First-principles data

Within DFT-PBEsol, substitutional Ar on the Mo site at the 1/2⟨111⟩ screw dislocation in Mo (Im-3m, no. 229) (b = 1/2⟨111⟩, line direction ⟨111⟩, defect spacing of 8.1 Å along the line) is found to have a nearest-neighbor distance of Ar at the dislocation core of 2.56 angstrom, a net charge of Ar at the dislocation core from Löwdin population analysis of 0.42 e, a distance of the lowest-energy site from the dislocation core centre of 1.3 angstrom and an excess Voronoi volume of the lowest-energy site, evaluated in the undecorated dislocation core of 3.3 %.